DFT results

Ga2AlAs2Sb (P3m1, no. 156) by DFT (PBEsol) → lowest optical phonon at the zone centre (negative if imaginary) 46.01 cm⁻¹
ordered CdSe0.5Te0.5 (P-4m2, no. 115) by PET-OMat-S (machine-learned potential) → lowest optical phonon at the zone centre (negative if imaginary) 39.15 cm⁻¹
L10 NiFe (P4/mmm, no. 123), +1% (001) biaxial strain by DFT (PBE) → lowest optical phonon at the zone centre (negative if imaginary) 204.1 cm⁻¹
Mg2CdZnO4 (P4/mmm, no. 123) by DFT (PBEsol) → lowest optical phonon at the zone centre (negative if imaginary) 109.2 cm⁻¹
Ga2AsCl (Pmn21, no. 31), +2% (001) biaxial strain by DFT (PBEsol) → lowest optical phonon at the zone centre (negative if imaginary) 47.52 cm⁻¹
niobium mononitride (NbN) (I41md, no. 109), -1.5% (001) biaxial strain by DFT (r2SCAN) → lowest optical phonon at the zone centre (negative if imaginary) 224.7 cm⁻¹
gallium(III) nitride (GaN) by DFT (PBEsol) → lowest optical phonon at the zone centre (negative if imaginary) 133.6 cm⁻¹
TiVSi4 (Amm2, no. 38) by PET-MAD-S 1.6 (machine-learned potential) → lowest optical phonon at the zone centre (negative if imaginary) 173.3 cm⁻¹
TiTa (Cmmm, no. 65), (001) plane strained biaxially by +3%, remaining dimensions unchanged by SevenNet-0 (machine-learned potential) → lowest optical phonon at the zone centre (negative if imaginary) 54.55 cm⁻¹
NiCuAl2 (P4/mmm, no. 123), +3% (001) biaxial strain by DFT (PBE) → lowest optical phonon at the zone centre (negative if imaginary) 138.1 cm⁻¹
CsN2 (I4/mmm, no. 139), same cell size and shape as CsO2 by DFT (PBEsol) → lowest optical phonon at the zone centre (negative if imaginary) 202.0 cm⁻¹
ordered Sn0.5Si0.5O2 (F-43m, no. 216) by AM05 → lowest optical phonon at the zone centre (negative if imaginary) -142.3 cm⁻¹
tetragonal barium titanium oxide (P4mm, no. 99), (100) plane strained biaxially by +1%, remaining dimensions unchanged by DFT (PBEsol) → lowest optical phonon at the zone centre (negative if imaginary) -167.9 cm⁻¹, mean electronic relative permittivity 6.098, long-wavelength refractive index (mean over directions) 2.469; vs measured: unstrained BaTiO3 (P4mm): electronic permittivity = 5.8 (from n squared), refractive index = 2.4 (average index)
SnGeSi2O8 (P2/m, no. 10) by rigid-ion Morse (force field) → lowest optical phonon at the zone centre (negative if imaginary) -89.16 cm⁻¹
PdNiSn2 (P21/m, no. 11) by PET-OMat-S (machine-learned potential) → lowest optical phonon at the zone centre (negative if imaginary) 65.77 cm⁻¹
metallic rhodium (Rh) (P63/mmc, no. 194) by DFT (r2SCAN) → lowest optical phonon at the zone centre (negative if imaginary) 90.63 cm⁻¹
Sn2GeSiO8 (Cmmm, no. 65), +1.2% axial strain in the [001] direction by DFT (PBEsol) → lowest optical phonon at the zone centre (negative if imaginary) 119.6 cm⁻¹, mean electronic relative permittivity 4.413, long-wavelength refractive index (mean over directions) 2.101
marcasite ruthenium diphosphide by DFT (r2SCAN) → lowest optical phonon at the zone centre (negative if imaginary) 197.9 cm⁻¹
SnWO5 (Amm2) by PET-OMat-S (machine-learned potential) → lowest optical phonon at the zone centre (negative if imaginary) 27.07 cm⁻¹
Zn5S2SeTe2 (R3m, no. 160) by Stillinger-Weber (force field) → lowest optical phonon at the zone centre (negative if imaginary) 42.68 cm⁻¹
hexagonal perovskite cesium magnesium trichloride by DFT (PBE) → lowest optical phonon at the zone centre (negative if imaginary) 30.05 cm⁻¹, mean electronic relative permittivity 2.624, long-wavelength refractive index (mean over directions) 1.620, birefringence (extraordinary less ordinary index) 0.017
yttrium(III) oxide (Y2O3) (R-3c, no. 167), same cell size and shape as In2O3 by PET-MAD-S 1.6 (machine-learned potential) → lowest optical phonon at the zone centre (negative if imaginary) 171.1 cm⁻¹
Ga2In3BN6 (Amm2, no. 38) by PET-OMAD-S (machine-learned potential) → lowest optical phonon at the zone centre (negative if imaginary) -696.1 cm⁻¹
HgZnSeTe (R3m), -3% biaxial strain in the (10-10) plane, other dimensions held by DFT (LDA) → lowest optical phonon at the zone centre (negative if imaginary) 11.67 cm⁻¹
HfSi5C6 (P3m1, no. 156) by SevenNet-l3i5+D3(BJ) (machine-learned potential) → lowest optical phonon at the zone centre (negative if imaginary) 50.46 cm⁻¹
SnSiC2 (P3m1) by PET-MAD-S 1.6 (machine-learned potential) → lowest optical phonon at the zone centre (negative if imaginary) 86.70 cm⁻¹
magnesium metagermanate (MgGeO3) (R32, no. 155), same cell size and shape as MgSnO3 by DFT (PBEsol) → lowest optical phonon at the zone centre (negative if imaginary) 132.5 cm⁻¹
CsI (Fm-3m), +1.5% biaxial strain in the (001) plane by DFT (PBE) → lowest optical phonon at the zone centre (negative if imaginary) 47.41 cm⁻¹
InGa2As3 (Imm2), +1% biaxial strain in the (010) plane by DFT (PBEsol) → lowest optical phonon at the zone centre (negative if imaginary) 58.51 cm⁻¹
YAlN2 (P3m1, no. 156) by DFT (PBEsol) → lowest optical phonon at the zone centre (negative if imaginary) 58.59 cm⁻¹
SnGeS2 (Pmn21) by rVV10 → lowest optical phonon at the zone centre (negative if imaginary) 39.96 cm⁻¹
α-vanadia, pressurized to 2 GPa by PBE+D3(BJ) → lowest optical phonon at the zone centre (negative if imaginary) 65.44 cm⁻¹, mean electronic relative permittivity 5.902, long-wavelength refractive index (mean over directions) 2.429; vs measured: V2O5 (Pmmn) at ambient pressure: electronic permittivity = 4, refractive index = 2.42